## AgPd2Sc4, film with its surfaces parallel to the (0001) planes, roughly 15 angstroms thick, using the ordered phase's crystallographic axes, outermost scandium atoms replaced by erbium
DFT (r2SCAN) results
work function Φ: 2.41 eV

## (001) Co3FeGe surface (Cmcm, orthorhombic), 5.9 Å thick layer
r2SCAN+rVV10 results
work function Φ: 4.80 eV